Calculated properties

[r2SCAN+U] Sr₂InMoO₆ (space group I4/mmm, No. 139): antiferromagnetic-to-paramagnetic transition temperature = 14 K, T_MFA = 36 K, Θ_CW = -38 K, magnon band width = 19 meV, fastest spin-wave speed = 12 km/s
[r2SCAN meta-GGA] YTiAu₄ (space group P4/mmm, No. 123): antiferromagnetic-to-paramagnetic transition temperature = 86 K, T_MFA = 125 K, Θ_CW = 112 K, magnon band width = 132 meV
[r2SCAN meta-GGA] Ba₂La₃Cr₃Ti₂O₁₅ (space group Cmmm, No. 65): antiferromagnetic-to-paramagnetic transition temperature = 207 K, T_MFA = 409 K, Θ_CW = -454 K, magnon band width = 86 meV, fastest spin-wave speed = 28 km/s, smallest spin wave velocity = 5.8 km/s
[r2SCAN+U] Sr₂MnSnO₆ (space group P4/mmm, No. 123): antiferromagnetic-to-paramagnetic transition temperature = 22 K, T_MFA = 60 K, Θ_CW = -54 K, magnon band width = 14 meV, fastest spin-wave speed = 3.7 km/s
[r2SCAN+rVV10] NaIrCl6 (space group C2/c): antiferromagnetic-to-paramagnetic transition temperature = 64 K, T_MFA = 114 K, Θ_CW = -136 K, magnon band width = 32 meV, fastest spin-wave speed = 22 km/s, smallest spin wave velocity = 7.2 km/s
[r2SCAN meta-GGA] Pb₂OsO₅(OH) (space group Cm, No. 8): antiferromagnetic-to-paramagnetic transition temperature = 109 K, T_MFA = 211 K, Θ_CW = -164 K, magnon band width = 142 meV, fastest spin-wave speed = 97 km/s, smallest spin wave velocity = 20 km/s
[r2SCAN meta-GGA] PtGaF₆ (space group P-1, No. 2): antiferromagnetic-to-paramagnetic transition temperature = 2.8 K, T_MFA = 4.6 K, Θ_CW = -0.94 K, magnon band width = 3.7 meV, fastest spin-wave speed = 1.2 km/s, smallest spin wave velocity = 0.29 km/s
[r2SCAN meta-GGA] rhombohedral perovskite LaCuO₃ (remark: With all its spins parallel, the crystal lies 90 meV per spin above this order in r2SCAN, which is far less than in the model. So its spins don't follow the model, and none of these values can be relied on): antiferromagnetic-to-paramagnetic transition temperature = 718 K, T_MFA = 930 K, Θ_CW = -781 K, magnon band width = 543 meV, fastest spin-wave speed = 190 km/s